Simulation summary

According to r2SCAN with spin–orbit coupling + Boltzmann transport, D019 MoRh3 (P63/mmc) (remark: the same calculation in r2SCAN missed its lab check) has a ρ_ph along the a axis at 295 K of 20.6 μΩ-cm, a ρ_ph along the c axis at 295 K of 20.1 μΩ-cm and a direction-averaged phonon-limited resistivity at 295 K of 20.4 μΩ-cm.